Calculated properties

AlVRe₂ intermetallic (F4̄3m), uniaxial ε_[001] = +3%, ε_⊥ = 0 by PBE -> electronic density of states at the Fermi level N(E_F) 0.940 states/eV per atom, mean magnitude of the group velocity on the Fermi surface 3.700 10⁵ m/s
AgNdO2 (I41/amd) by PBE -> electronic density of states at the Fermi level N(E_F) 0.367 states/eV per atom, near-E_F spin polarization 90.67 %, maximum local spin moment 2.848 Bohr magnetons